DFT results

| Crystal | Space group | System | Theory | Remark | Result | lab value |
|---|---|---|---|---|---|---|
| tetragonal Na2GeMoN4 | I-4 | - | DD-r2SCANH | - | computed direct band gap 3.750 eV | - |
| rhombohedral AlAg2Sr | R3m | with the lattice vectors of SrAg2Zn | r2SCAN | - | electron-phonon resistivity at 300 K 17.6 μΩ cm | - |
| h-BN | P63/mmc | -2.4% biaxial strain in the (0001) plane | LDA | - | computed band gap 4.10 eV | unstrained BN (hexagonal (α-BN), P63/mmc): band gap = 6.0 eV (approximate) |
| orthorhombic WNb | Cmmm | - | HSEsol | - | density of states within about 0.2 eV of the Fermi energy 0.625 states/eV per atom; average vF 7.486 10⁵ m/s | - |
| triclinic Cd3ZnMg2O6 | P1 | - | MACE-MPA-0+D3(BJ) (machine-learned potential) | - | atomic volume 14.1 Å3/atom | - |
| orthorhombic Pd2TaHf3Sb6 | Fmm2 | - | r2SCAN | - | mean nearest-neighbour (NN) distance of hafnium for a coordination number of 9 2.972 Å | - |
| HfTaMo2 | P4/mmm | - | WC | - | density of states within about 0.2 eV of the Fermi energy 1.208 states/eV per atom; average vF 4.644 10⁵ m/s | - |
| hexagonal Zn2Sr | P6/mmm | - | PBEsol | without LO-TO splitting | ω_max(Γ) 161 cm^-1 | - |
| tetragonal Ga3NP2 | I-4m2 | ε_[001] = -3%, uniaxial | HSE06 | - | computed band gap 1.30 eV | - |
| monoclinic Hg3ZnS2Se2 | C2 | - | LDA+U | - | computed band gap 0.00 eV | - |
| cubic Cu4ZrIn | F-43m | - | WC | - | density of states within about 0.2 eV of the Fermi energy 0.643 states/eV per atom | - |
| monoclinic Tl2KRbBr2Cl2 | P2/m | - | PBEsol | - | electron effective mass 0.44 m_0 | - |
| monoclinic PtNb2Ta2 | Cm | uniaxial [010] strain of +3.6%, laterally clamped | SevenNet-l3i5 (machine-learned potential) | without LO-TO splitting | ω_max(Γ) 166 cm^-1 | - |
| hexagonal Zr3TaC2N2 | P-6m2 | - | r2SCAN | - | electron-phonon resistivity at 300 K 52.9 μΩ cm | - |
| monoclinic In3Sc6PN2 | C2/m | - | r2SCAN+SOC | - | atomic volume 18.6 Å3/atom | - |
| monoclinic BiYAg2Te4 | P2/m | with the lattice vectors of Na2YBiTe4 | r2SCAN | without LO-TO splitting | ω_max(Γ) 148 cm^-1 | - |
| rhombohedral PtTi2N | R-3m | - | PBEsol | - | bulk modulus K 234 GPa | - |
| rhombohedral AlRhRu4Mo2 | R-3m | - | MACE-MPA-0 (machine-learned potential) | - | Voigt–Reuss–Hill shear modulus 90.79 GPa; Hill Young's modulus EH 247.9 GPa; C11 506.3 GPa; C12 287.3 GPa; C13 175.1 GPa; C33 489.9 GPa | - |
| CoRhFeGa | Pmmm | - | PBEsol | - | atomic volume 12.3 Å3/atom | - |
| Sr2RuAlO6 | Fm-3m | +1.5% biaxial strain in the (001) plane | PBEsol | not the ground state | net magnetic moment μ 0.26 μB per atom | - |
| orthorhombic HgMg3O4 | Cmmm | - | SevenNet-0 (machine-learned potential) | - | atomic volume 11.2 Å3/atom | - |
| Ga2BN2Sb | Cm | - | HSE06 | - | computed band gap 0.00 eV | - |
| cristobalite-type BAsO4 | - | - | evGW0@r2SCAN | - | computed direct band gap 8.833 eV | - |
| tetragonal MgZr2ScN | P4/mmm | - | r2SCAN | - | ΔHf -0.86 eV atom⁻¹ | - |